Computed values

We ran harmonic transition-state theory on r2SCAN+rVV10//rev-vdW-DF2 on SiF₂CH₃* → SiFCH₃* + F* on Si-terminated HfSi(210) (b < c < a) (remark: the same calculation in rev-vdW-DF2 missed its lab check on barriers) and found that its lg(k_fwd/s⁻¹) at 200 °C is 9.8, its lg(k_fwd/s⁻¹) at 300 °C is 10.4, its lg(k_fwd/s⁻¹) at 400 °C is 10.8 and its log10(k_rev/s⁻¹) at 300 °C, per site at unit coverages is 8.9.
We ran harmonic transition-state theory on RPBE//rev-vdW-DF2 on the reaction Ru(acac)2(CO)2* → Ru(acac)(CO)2* + acac* on Ru/Si-terminated CsCl-type RuSi(110) (acac: acetylacetonate) (remark: DFT didn't follow the whole path; the reactant is unbound in this method, so this means little) and found that its lg(k_fwd/s⁻¹) at 200 °C is 5.2, its lg(k_fwd/s⁻¹) at 300 °C is 6.7 and its lg(k_fwd/s⁻¹) at 400 °C is 7.8.
When the reaction RhCp(CO)2* + O* → Rh(cyclo[CCHCHCHCH])(CO)2* + OH* on Rh(100) is calculated with harmonic transition-state theory on rev-vdW-DF2 (remark: this method missed its lab check on barriers; an adsorbate's ring lies on the surface, and has nearly left its metal), the 200 °C forward rate constant per site at unit coverages, log10(k/s⁻¹) is -0.2, the 300 °C forward rate constant per site at unit coverages, log10(k/s⁻¹) is 2.1, the 400 °C forward rate constant per site at unit coverages, log10(k/s⁻¹) is 3.7 and the log10(k_rev/s⁻¹) at 300 °C, per site at unit coverages is -3.2.
We ran harmonic transition-state theory on RPBE//rev-vdW-DF2 on SiClI* dissociation to SiCl* and I* on Mo/Si-terminated t-MoSi₂(110) (remark: no saddle, as the path falls straight to the products) and found that its lg(k_fwd/s⁻¹) at 200 °C is 10.7, its lg(k_fwd/s⁻¹) at 300 °C is 11.0, its lg(k_fwd/s⁻¹) at 400 °C is 11.3 and its log10(k_rev/s⁻¹) at 300 °C, per site at unit coverages is 7.2.
We ran harmonic transition-state theory on rev-vdW-DF2 on RuO₄* dissociation to RuO₃* + O* on CH₃/Ru(0001) with 5.9 CH₃ species/nm² (1.02 nm² surface supercell) (remark: this method missed its lab check on clean surfaces' barriers; an adsorbed state may be short-lived; it may split as it lands; may be too fast, as any rise to the separated fragments isn't counted) and found that its lg(k_fwd/s⁻¹) at 200 °C is 11.7, its lg(k_fwd/s⁻¹) at 300 °C is 11.9 and its lg(k_fwd/s⁻¹) at 400 °C is 12.0.
When the reaction NiCp(NO)* → Ni(Cp)* + NO* on Si-terminated NiSi2(111) precovered with 15.6 Ni per nm² (1.15 nm² surface supercell) is calculated with harmonic transition-state theory on r2SCAN+rVV10//rev-vdW-DF2 (remark: the same calculation in rev-vdW-DF2 missed its lab check on clean surfaces' barriers; may be too fast, as any rise to the separated fragments isn't counted), the lg(k_fwd/s⁻¹) at 200 °C is 2.1, the lg(k_fwd/s⁻¹) at 300 °C is 4.0, the lg(k_fwd/s⁻¹) at 400 °C is 5.3 and the log10 of the reaction probability per gas-surface collision at 300 °C is 0.0.
We ran harmonic transition-state theory on r2SCAN+rVV10//rev-vdW-DF2 on the reaction cyclo[CCCHCHCHCH]* → cyclo[CCCCHCHCH]* + H* on Si-terminated tetragonal WSi2(112) precovered with 14.5 Si per nm² (1.24 nm² surface supercell) (remark: the same calculation in rev-vdW-DF2 missed its lab check on clean surfaces' barriers; the surface itself rearranges; an adsorbed state may be short-lived; the barrier may be far too high, as the path may not begin at the reactant's lowest pose; the search may have missed a lower arrangement of the layer) and found that its lg(k_fwd/s⁻¹) at 200 °C is -10.9, its lg(k_fwd/s⁻¹) at 300 °C is -6.8 and its lg(k_fwd/s⁻¹) at 400 °C is -3.9.
We ran harmonic transition-state theory on r2SCAN+rVV10//rev-vdW-DF2 on the reaction MoO2(acac)2* → MoO2(acac)* + acac* on Mo(110) precovered with 1.1 acac per nm² (1.75 nm² cell, acac: acetylacetonate) (remark: the same calculation in rev-vdW-DF2 missed its lab check on clean surfaces' barriers; the program warned about an electronic state; the barrier may be far too high, as the path may not begin at the reactant's lowest pose; the search may have missed a lower arrangement of the layer; may be too fast, as any rise to the separated fragments isn't counted) and found that its lg(k_fwd/s⁻¹) at 200 °C is 6.9, its lg(k_fwd/s⁻¹) at 300 °C is 8.0 and its lg(k_fwd/s⁻¹) at 400 °C is 8.7.
When the reaction CH3OH* → CH2OH* + H* on Ir(211) precovered with 1.6 hfac per nm² (1.82 nm² cell, hfac: hexafluoroacetylacetonate) is calculated with harmonic transition-state theory on optB88-vdW//rev-vdW-DF2 (remark: the same calculation in rev-vdW-DF2 missed its lab check on clean surfaces' barriers), the lg(k_fwd/s⁻¹) at 200 °C is 6.4, the lg(k_fwd/s⁻¹) at 300 °C is 7.5, the lg(k_fwd/s⁻¹) at 400 °C is 8.3 and the log10(k_rev/s⁻¹) at 300 °C, per site at unit coverages is 3.3.
When cleavage of Al(CH₃)₂Cl* into Al(CH₃)₂* and Cl* on CoAl(110) with Al/Co termination and 6.6 preadsorbed Cl per nm² (0.91 nm² surface supercell) is calculated with harmonic transition-state theory on r2SCAN+rVV10//rev-vdW-DF2 (remark: the same calculation in rev-vdW-DF2 missed its lab check on clean surfaces' barriers; the energy of spin polarization is rev-vdW-DF2's; an adsorbed state may be short-lived; the program warned about an electronic state; the layer rearranges into a higher form than its reference, and a lower one may exist; no saddle, and the path may rise further; the slab's lower magnetic state isn't used; may be too fast, as any rise to the separated fragments isn't counted), the lg(k_fwd/s⁻¹) at 200 °C is 6.5, the lg(k_fwd/s⁻¹) at 300 °C is 7.6 and the lg(k_fwd/s⁻¹) at 400 °C is 8.3.
When the surface reaction Cu(C₂H₅)* → Cu(C₂H₄)* + H* over η2-CuAl(001) (Al/Cu termination, b < c < a setting) is calculated with harmonic transition-state theory on optB88-vdW//rev-vdW-DF2 (remark: the same calculation in rev-vdW-DF2 missed its lab check on barriers; the barrier may be too low, as DFT didn't follow the whole path), the lg(k_fwd/s⁻¹) at 200 °C is 3.1, the lg(k_fwd/s⁻¹) at 300 °C is 4.8, the lg(k_fwd/s⁻¹) at 400 °C is 6.1 and the log10(k_rev/s⁻¹) at 300 °C, per site at unit coverages is 7.0.
When the reaction CH3CHCHC* → CH2CHCHC* + H* on Al/Ru-terminated RuAl(110) is calculated with harmonic transition-state theory on RPBE//rev-vdW-DF2, the lg(k_fwd/s⁻¹) at 200 °C is 5.6, the lg(k_fwd/s⁻¹) at 300 °C is 6.7, the lg(k_fwd/s⁻¹) at 400 °C is 7.5 and the log10(k_rev/s⁻¹) at 300 °C, per site at unit coverages is 7.0.
When the reaction SiH2Br2* → SiHBr2* + H* on Sc/Si-terminated ScSi(010) (axes c < a < b) is calculated with harmonic transition-state theory on RPBE//rev-vdW-DF2 (remark: an adsorbate has partly split; it probably has a faster way to split; further bonds break past the saddle), the lg(k_fwd/s⁻¹) at 200 °C is 6.9, the lg(k_fwd/s⁻¹) at 300 °C is 7.9, the lg(k_fwd/s⁻¹) at 400 °C is 8.7 and the log10(k_rev/s⁻¹) at 300 °C, per site at unit coverages is 11.8.
When the reaction H2* → 2 H* on Ni/Si-terminated NiSi(111) precovered with 1.9 (EtCp) per nm² (1.54 nm² surface supercell) is calculated with harmonic transition-state theory on optB88-vdW//rev-vdW-DF2 (remark: the same calculation in rev-vdW-DF2 missed its lab check on clean surfaces' barriers), the lg(k_fwd/s⁻¹) at 200 °C is 7.7, the lg(k_fwd/s⁻¹) at 300 °C is 8.1, the lg(k_fwd/s⁻¹) at 400 °C is 8.4 and the log10(k_rev/s⁻¹) at 300 °C, per site at unit coverages is 1.0.
We ran harmonic transition-state theory on rev-vdW-DF2 on SiH₂I₂* dissociation to SiH₂I* + I* on the (10-12) face of Si-terminated NbSi₂ carrying 7.8 CH₃O per nm² (1.53 nm² surface supercell) (remark: this method missed its lab check on clean surfaces' barriers; the surface itself rearranges; it may split as it lands; the saddle has no imaginary mode on a rigid slab; the layer rearranges into a higher form than its reference, and a lower one may exist) and found that its lg(k_fwd/s⁻¹) at 200 °C is -19.2, its lg(k_fwd/s⁻¹) at 300 °C is -13.9 and its lg(k_fwd/s⁻¹) at 400 °C is -10.2.
We ran harmonic transition-state theory on r2SCAN+rVV10//rev-vdW-DF2 on the elementary step Al(Me-amd)(C₂H₅)₂* → Al(C₂H₅)₂* + Me-amd* on the Al-terminated NiAl(100) surface (Me-amd: N,N'-dimethylacetamidinate) (remark: the same calculation in rev-vdW-DF2 missed its lab check on barriers; a bond is so stretched that an adsorbate may be little more than its pieces) and found that its lg(k_fwd/s⁻¹) at 200 °C is 4.5, its lg(k_fwd/s⁻¹) at 300 °C is 6.1 and its lg(k_fwd/s⁻¹) at 400 °C is 7.2.